Simulation summary

Calculations on monoclinic SrYBO$_{4}$ [P2$_{1}$/m] with r2SCAN yield a mean atoms-in-molecules (AIM) charge on Sr of 1.64 e, a mean atoms-in-molecules (AIM) charge on Y of 2.21 e, a mean atoms-in-molecules (AIM) charge on B of 2.39 e and a mean atoms-in-molecules (AIM) charge on O of -1.56 e. Calculations on tetragonal BiHfNbO$_{6}$ [P4$_{2}$nm] with r2SCAN yield a m*$_{DOS}$ (electrons) of 5.7 m_0, a N$_{c}$ at 300 K of 3.4e+20 per cm³, an energy of the next conduction band above the lowest one of 0.00 eV, an effective mass of a hole (m*$_{h}$) of 1.2 m_0, a density of states effective mass of holes of 3.2 m_0 and an effective density of states at the valence band edge at 300 K of 1.4e+20 per cm³. Calculations on hexagonal LaSc$_{5}$In$_{3}$ [P$\bar{6}$2m] with r2SCAN yield a lanthanum 5d density of states at the Fermi energy per eV per lanthanum atom of 0.71, a lanthanum 4f density of states at the Fermi energy per eV per lanthanum atom of 0.076, a scandium 3d density of states at the Fermi energy per eV per scandium atom of 0.99, an indium 5s density of states at the Fermi energy per eV per indium atom of 0.007 and an indium 5p density of states at the Fermi energy per eV per indium atom of 0.19. Calculations on rhombohedral LiZr$_{2}$(AsO$_{4}$)$_{3}$ [R$\bar{3}$c] with HSE06 yield a computed energy band gap of 5.87 eV. Calculations on tetragonal Hf$_{2}$MoZn [P4/mmm] with r2SCAN yield a ρλ along the worst axis of 13.7 ×10⁻¹⁶ Ω m². With HSE06, we obtain for trigonal Gd$_{2}$H$_{2}$I$_{3}$Cl [P3m1] a computed energy band gap of 4.00 eV. With r2SCAN, we obtain for the 121Sb Mössbauer resonance in orthorhombic CaSbF$_{5}$ [Pbcm] an antimony isomer shift referenced to InSb of -7.16 mm/s, a quadrupole coupling eQV_zz at the Sb site of 14.52 mm/s, an EFG V$_{zz}$ (Sb) of -33.1 ×10²¹ V/m² and an EFG asymmetry parameter η at the Sb site of 0.28. Calculations on CaMgB2O5 [P21/c] with r2SCAN yield an elastic stiffness C44 of 39.4 GPa, an elastic stiffness C55 of 86.2 GPa, an elastic stiffness C66 of 55.1 GPa, an elastic stiffness C15 of 21.7 GPa, an elastic stiffness C25 of 6.6 GPa and an elastic stiffness C35 of 24.3 GPa. Calculations on monoclinic EuFe$_{4}$Cm$_{3}$O$_{12}$ [Pm] with r2SCAN+U yield a shortest Fe–O distance of 2.00 angstrom, a shortest Eu–O distance of 2.29 angstrom and a nearest-neighbour distance d(Cm–O) of 2.32 angstrom. With r2SCAN+rVV10, we obtain for monoclinic InTeSe [P2$_{1}$/c] an EFG V$_{zz}$ (In) of -8.90 ×10²¹ V/m², an EFG asymmetry parameter η at the In site of 0.70, a magnitude of C$_{Q}$(In) of 166 MHz, a highest ν$_{NQR}$(In) of 26.6 MHz, an EFG V$_{zz}$ (Te) of -34.9 ×10²¹ V/m² and an EFG asymmetry parameter η at the Te site of 0.11. With r2SCAN+rVV10, we obtain for monoclinic Ba$_{2}$LaAl$_{2}$Sb$_{4}$ [C2/m] an elastic stiffness C46 of -2.7 GPa. Calculations on hexagonal MgPdAg [P6$_{3}$/mmc] with r2SCAN yield a formation enthalpy of -0.40 eV per atom. With r2SCAN, we obtain for cubic ThCoSb [F$\bar{4}$3m] a m*$_{DOS}$ (electrons) of 2.4 m_0, a N$_{c}$ at 300 K of 9.4e+19 per cm³, an energy of the next conduction band above the lowest one of 0.86 eV, an effective mass of a hole (m*$_{h}$) of 1.3 m_0, a density of states effective mass of holes of 5.6 m_0 and an effective density of states at the valence band edge at 300 K of 3.3e+20 per cm³. Calculations on orthorhombic CsGd$_{2}$Ag$_{3}$Te$_{5}$ [Cmcm] with r2SCAN+rVV10 yield a Weiss temperature θ$_{W}$ of -11 K. With r2SCAN+rVV10, we obtain for triclinic CuC$_{4}$N$_{10}$H$_{10}$Cl$_{2}$ [P$\bar{1}$] a 3d orbital population per Cu atom (occupied states) of 9.3, a normalized first moment of the occupied Cu 3d projected density of states about the VBM of -2.20 eV, a 2p orbital population per C atom (occupied states) of 2.6, a normalized first moment of the occupied C 2p projected density of states about the VBM of -5.86 eV, a 2p orbital population per N atom (occupied states) of 3.4 and a normalized first moment of the occupied N 2p projected density of states about the VBM of -5.38 eV. Calculations on orthorhombic BaPdSi$_{2}$ [Cmcm] with r2SCAN yield a wavelength at the reflectance minimum of 460 nm and a reflectance at the dip of 34 %.